DFT results

Q: What does r2SCAN meta-GGA give for a (010)-oriented surface of Fe2P2O7 (P2_1/c) (9.8 Å thick layer)?
A: The largest local spin magnetic moment μ_spin is 3.531 μB.

Q: What does HSE06 hybrid DFT give for Mn_Ge in C11b MoGe2 (1 of 18 replaced)?
A: The ΔE_sub is 0.86 eV.

Task: estimate the HSE06 hybrid DFT result for a (100)-oriented surface of Ag8Sb (I4/mmm) (13.0 Å thick layer).
Answer: E_vac − EF 4.02 eV

Q: What does HSE03 give for a (11-20)-oriented surface of NbZr2HfN4 (R3m) (7.9 Å thick layer)?
A: The near-Fermi-level density of states (DOS, window half-width ≈ 0.2 eV) is 0.371 states/eV per atom.